Calculated properties

Fe2GeSi(100) slab [P21, monoclinic], 13.7 Å film by PET-OMat-S (machine-learned potential) => specific surface energy 1.52 J/m2
GaAlSc4N6(010) slab [C2/m, monoclinic], 4.6 Å film by PBEsol => specific surface energy 3.10 J/m2
NbTiGe2(010) slab [Cmmm, orthorhombic], 4.7 Å film by PBEsol => specific surface energy 1.15 J/m2
SnSiO4 [C2221], (110) surface, 10.5 Å film by PBE => specific surface energy 0.50 J/m2
Pd2CoTi3Ge3(110) slab [Amm2, orthorhombic], 3.5 Å film by PBE => specific surface energy 1.72 J/m2
HfTa2C3 [P-3m1], (10-10) surface, 11.1 Å film by r²SCAN (remark: doubtful: it includes the strain energy of another functional's geometry) => specific surface energy 3.81 J/m2
AgPd3(100) slab [I4/mmm, tetragonal], 7.8 Å film by PET-OMat-S (machine-learned potential) => specific surface energy 1.35 J/m2
C14 zirconium dialuminide(10-10) slab [P63/mmc, hexagonal], 13.7 Å film by EAM (force field) => specific surface energy 1.17 J/m2
titanium monoboride(010) slab [Pnma, orthorhombic], 4.6 Å film by r²SCAN (remark: doubtful: it includes the strain energy of another functional's geometry) => specific surface energy 3.27 J/m2
NaTl [Fd-3m], (001) surface, 9.6 Å film by PBE => specific surface energy 0.35 J/m2
NbTiSi4(110) slab [F222, orthorhombic], 4.1 Å film by PBEsol => specific surface energy 2.17 J/m2
titanium nitride(001) slab, 6.4 Å film by PBE => specific surface energy 1.24 J/m2
YSc [P-6m2], (11-20) surface, 10.3 Å film by LDA (remark: doubtful: it includes the strain energy of another functional's geometry) => specific surface energy 1.27 J/m2
ferroelectric LiNbO3 [R3c], (11-20) surface, 5.1 Å film by PET-OMat-S (machine-learned potential) => specific surface energy 0.75 J/m2
Au2PtIr(11-20) slab [P-6m2, hexagonal], 8.3 Å film by LDA => specific surface energy 1.85 J/m2
InScN2(11-20) slab [R-3m, rhombohedral], 11.5 Å film by r²SCAN+D3(BJ) => specific surface energy 2.62 J/m2
BiInO3 [Pnma], (100) surface, 9.1 Å film by PBEsol (remark: doubtful: it includes the strain energy of another functional's geometry) => specific surface energy 0.87 J/m2
4H-silver(0001) slab [P63/mmc, hexagonal], 16.9 Å film by EAM (force field) => specific surface energy 0.62 J/m2; vs experiment: Ag (Fm-3m): mean surface energy 1.12 J/m² (at the melting point)
NiCo2Fe3(11-20) slab [P-3m1, trigonal], 8.0 Å film by PBEsol (remark: doubtful: it includes the strain energy of another functional's geometry) => specific surface energy 2.73 J/m2
CaMgSi [Pnma], (001) surface, 16.5 Å film by r²SCAN+D3(BJ) (remark: doubtful: it includes the strain energy of another functional's geometry) => specific surface energy 1.12 J/m2
Ga2Co(001) slab [P4/mmm, tetragonal], 22.8 Å film by vdW-DF-cx (remark: doubtful: it includes the strain energy of another functional's geometry) => specific surface energy 1.40 J/m2
Ga2PAs [R3m], (11-20) surface, 7.8 Å film by PET-OMat-S (machine-learned potential) => specific surface energy 0.62 J/m2
molybdenum diarsenide(100) slab [I4/mmm, tetragonal], 6.7 Å film by RPBE (remark: doubtful: it includes the strain energy of another functional's geometry) => specific surface energy 0.48 J/m2
NiAuSn8 [C222], (010) surface, 22.8 Å film by r²SCAN (remark: doubtful: it includes the strain energy of another functional's geometry) => specific surface energy 0.45 J/m2